Simulation summary

With r2SCAN+SOC, we obtain for lead incorporated on the indium sublattice in BaCa2Mg2In2 (No. 166) (1 of 8 replaced) a density of states within about 0.4 eV of the Fermi level of 0.446 states/eV per atom.
Calculations on oxygen incorporated on the fluorine sublattice (site 2 of 3) in FrY2F7 (No. 65) (1 of 21 replaced) with GGA-PBEsol yield a net spin moment of the cell of 1 μB and a largest spin moment on one atom of 0.863 μB.